Computed values

[DFT-r2SCAN] MgHfF6 (Fm-3m): electron effective mass = 1.60 mₑ
[r2SCAN+rVV10] RbAlTe2 (I4/mcm): electron effective mass = 0.38 mₑ
[DFT-r2SCAN] CsRb2AgF4 (Cmcm): electron effective mass = 0.62 mₑ
[DFT-r2SCAN] high-temperature Ba3Y(BO3)3: electron effective mass = 1.50 mₑ
[r2SCAN+rVV10] BaAs2Te4 (Fdd2): electron effective mass = 0.46 mₑ
[r2SCAN+rVV10] Pt2TiS6 (C2/m): electron effective mass = 0.69 mₑ
[r2SCAN+rVV10] Ba4O3 (P-43m): electron effective mass = 0.37 mₑ
[DFT-r2SCAN] tavorite LiMg(SO4)F: electron effective mass = 0.57 mₑ
[r2SCAN+rVV10] AgCu2ZrCl8 (P-1): electron effective mass = 9.40 mₑ
[r2SCAN+rVV10] Cs3Y2NpTe6 (C2/m): electron effective mass = 0.49 mₑ
[DFT-r2SCAN] SrSnV2O8 (P-3m1): electron effective mass = 3.20 mₑ
[DFT-r2SCAN] PbZr3O8 (I-42m): electron effective mass = 1.00 mₑ